Calculated properties

Ag2PdBr6 [C2/m] by r²SCAN+rVV10 → formation energy -0.37 eV atom⁻¹
Ca2La2N3I [R-3m] by r²SCAN → electronic dielectric permittivity εel (r2SCAN meta-GGA) 6.87